Calculated properties

Formula; Space group; System; Theory; Remark; Result
ordered Zr₀.₅Ti₀.₅S₃; Pm, monoclinic; applied [010]–[001] shear of +1.8%; HSE06+D3(BJ); without LO-TO splitting; highest zone-center phonon frequency 592 cm-1
AgAlSTe; I2₁2₁2₁, orthorhombic; -; r²SCAN-L; doubtful: it includes the strain energy of another functional's geometry; formation energy -0.63 eV/atom
ordered ZnS₀.₈Se₀.₂; Imm2, orthorhombic; -; r²SCAN; -; calculated smallest direct gap 2.374 eV
Ta2W3Ge; R-3m; -; r²SCAN; -; volume 16.7 Å³/atom